Calculated properties

Q: What does HSE06 give for the (001) facet of tetragonal CoAg2Ba2O2Se2 (space group #139) (terminated by half a layer of Se, with Ba beneath, from the bulk band edges)?
A: The electron affinity is 3.31 eV.

Task: estimate the r²SCAN with HSE06 band edges result for a Se atom occupying a Br lattice site (Se_Br) in triclinic MoNdO4Br (space group #2) (2i, frac. coords. 0.24 0.03 0.48, growth conditions minimizing the defect's E_form).
Answer: formation energy with Fermi level in mid gap 1.71 eV

Task: estimate the r²SCAN+rVV10 result for the (010) facet of monoclinic La6PS5 (space group #12) (La2S2-terminated, with La2PS beneath).
Answer: work function 2.10 eV

Q: What does r²SCAN+rVV10 with HSE06 band edges give for a Fe atom occupying a Mg lattice site (Fe_Mg) in tetragonal InMg2AgSe4 (space group #121) (Δμ at the growth limit of lowest defect ΔH_f)?
A: The formation energy with Fermi level in mid gap is 0.31 eV.

Q: What does r2SCAN give for a chemically disordered alloy of MnxTi1−xB (x = 0.25) (space group #62)?
A: The volume is 10.1 Å³/atom.

Task: estimate the r2SCAN result for the (01-12) facet of rhombohedral Y8GeP3S4 (space group #166) (Y4P2S2-terminated, with Y4GePS2 beneath).
Answer: work function 2.68 eV

Task: estimate the r²SCAN+rVV10 result for the (101) facet of CuAu-ordered InCuSe2 (Se-terminated, with Se and CuIn beneath).
Answer: work function 6.10 eV
As measured, InCuSe2 (chalcopyrite, I-42d) has a work function of 5.2 eV.

Q: What does r2SCAN give for the (100) facet of cubic CoV3 (space group #223) (terminated by half a layer of V, with V2Co beneath)?
A: The outer atoms move out from slab middle (V) is -0.15 Å.

Q: What does r2SCAN give for the (011) facet of orthorhombic Mg3Y2La3 (space group #71) (Mg-terminated, with La and Y beneath and, on the other side, La-terminated, with Y beneath)?
A: The mean surface energy is 0.90 J/m² and the mean tensile surface stress averaged over directions is 0.6 N/m.

Q: What does HSE06 give for a native O interstitial (O_i) in triclinic ordered Hf0.5Ti0.5O2 (space group #2)?
A: The transition level above valence band (+2/+1) is 0.97 eV, the transition level below conduction band (+2/+1) is 3.98 eV, the transition level above valence band (+1/0) is 1.19 eV, the transition level below conduction band (+1/0) is 3.76 eV, the transition level above valence band (0/-2) is 2.34 eV and the transition level below conduction band (0/-2) is 2.62 eV.

Task: estimate the r²SCAN with HSE06 band edges result for a N monovacancy (V_N) in trigonal Ba3P6O6N8 (space group #147) (at (x, y, z) = (0.02, 0.33, 0.4), Wyckoff 6g) (remark: further charges may be stable).
Answer: transition level above valence band (+1/0) 2.90 eV, transition level below conduction band (+1/0) 3.13 eV, transition level above valence band (0/-1) 3.07 eV, transition level below conduction band (0/-1) 2.96 eV, transition level above valence band (-1/-2) 4.42 eV and transition level below conduction band (-1/-2) 1.60 eV

Task: estimate the DD-RSH-CAM result for an O monovacancy (V_O) in monoclinic PtMgLa2O6 (space group #14) (Wyckoff 4e, x = 0.34, y = 0.21, z = 0.04) (remark: further charges may be stable).
Answer: transition level above valence band (+2/+1) 0.89 eV, transition level below conduction band (+2/+1) 4.15 eV, transition level above valence band (+1/0) 1.88 eV and transition level below conduction band (+1/0) 3.17 eV